Computed values

the aqueous conversion of [Y(C2H5O7P2)(OH)(H2O)6]⁻ (dodecahedral, singlet, ligand bound by 1 phosphoryl O, protonated at alcohol O and phosphoryl O) to [Y(C2H5O7P2)(OH)(H2O)4]⁻ (dodecahedral, singlet, ligand bound by 3 phosphoryl O, protonated at alcohol O and phosphoryl O), balanced by liquid water; ligand, in any protonation state: 1-hydroxyethane-1,1-diphosphonate / PBE0-D3(BJ)/SMD//B3LYP-D4 with no outer waters (remark: not checked against measurements) / ΔG°(25 °C) -14.5 kJ mol⁻¹
aqueous conversion of [Ga(C3H2O4)2(H2O)2]⁻ (octahedral, singlet, ligand bound by 4 carboxyl O) to [Ga(C3H2O4)(C3H3O4)(OH)(H2O)2]⁻ (octahedral, singlet, ligand bound by 3 carboxyl O, protonated at carboxyl O), balanced by liquid water; ligand, in any protonation state: malonate / ωB97M-V/SMD//B3LYP-D4 with no outer waters (remark: not checked against measurements) / ΔG°(25 °C) 33.1 kJ mol⁻¹
aqueous conversion of [Ni(C4H5O6)(H2O)4]⁺ (octahedral, triplet, ligand bound by 1 alcohol OH and 1 carboxyl O, protonated at alcohol O, carboxyl O and coordinated alcohol O) to [Ni(C4H5O6)(H2O)5]⁺ (octahedral, triplet, ligand bound by 1 carboxyl O, protonated at alcohol O ×2 and carboxyl O), balanced by liquid water; ligand, in any protonation state: L-tartrate / ωB97M-V/SMD//B3LYP-D4 with 12 explicit outer waters and a learned potential's vibrations (remark: not checked against measurements; unsure by about 10 kJ/mol) / ΔG°(25 °C) 30.0 kJ mol⁻¹
aqueous conversion of [Hg(C3H4N2)(H2O)5]²⁺ (octahedral, singlet, ligand bound by 1 ring N, protonated at ring N) to [Hg(C3H4N2)(H2O)3]²⁺ (seesaw, singlet, ligand bound by 1 ring N, protonated at ring N), balanced by liquid water; ligand, in any protonation state: imidazole / ωB97M-V/SMD//B3LYP-D4 with 12 explicit outer waters and a learned potential's vibrations (remark: not checked against measurements; unsure by about 10 kJ/mol) / ΔG°(25 °C) 14.0 kJ mol⁻¹
the aqueous conversion of [MoO2F2(OH)2]³⁻ (distorted octahedral, doublet) to [MoO3F2]³⁻ (trigonal bipyramidal, doublet), balanced by liquid water / PBE0-D3(BJ)/SMD//B3LYP-D4 with no outer waters (remark: not checked against measurements) / ΔG°(25 °C) 16.7 kJ mol⁻¹
aqueous conversion of [Si(C7H4O3)(OH)3]⁻ (trigonal bipyramidal, singlet, ligand bound by 1 carboxyl O and 1 phenolic O) to [SiO(C7H4O3)(OH)]⁻ (tetrahedral, singlet, ligand bound by 1 carboxyl O and 1 phenolic O), balanced by liquid water; ligand, in any protonation state: salicylate / r2SCAN-D4/SMD//B3LYP-D4 with no outer waters (remark: not checked against measurements) / ΔG°(25 °C) 25.8 kJ mol⁻¹
aqueous conversion of [VOF2(OH)(H2O)2] (distorted octahedral, singlet) to [VOF2(OH)(H2O)] (square pyramidal, singlet), balanced with H2O(l) / ωB97M-V/SMD//B3LYP-D4 with no outer waters (remark: not checked against measurements) / ΔG°(25 °C) 0.2 kJ mol⁻¹
the aqueous conversion of [Cd(NH2OH)2(H2O)5]²⁺ (distorted pentagonal bipyramidal, singlet, ligand bound by 1 O on N and 1 amine N, protonated at O on N and amine N) to [Cd(NH2OH)2(H2O)3]²⁺ (trigonal bipyramidal, singlet, ligand bound by 2 amine N, protonated at O on N ×2), balanced by liquid water; ligand, in any protonation state: hydroxylamine / ωB97M-V/SMD//B3LYP-D4 with no outer waters (remark: not checked against measurements) / ΔG°(25 °C) -3.0 kJ mol⁻¹